Computed values

Ta2PdSe6 in C2/m, no. 12, Nb dopant on a Ta site, on 1 of 6 sublattice sites; HSEsol; DOS within ~0.4 eV of EF: 0.112 states/eV per atom
MgTiCu4 in F-43m, no. 216, Zr dopant on a Ti site, on 1 of 4 sublattice sites; r²SCAN; DOS within ~0.4 eV of EF: 0.580 states/eV per atom